First-principles data

monoclinic hafnium dioxide (space group #14), complex formed by a S-for-O substitution and a Ta-for-Hf substitution by DFT-HSE06 (remark: a level of S_O–Ta_Hf may be missing) → binding energy for Fermi level in the middle of the gap (positive = bound) 0.13 eV, binding energy for neutral defects (positive = bound) 0.38 eV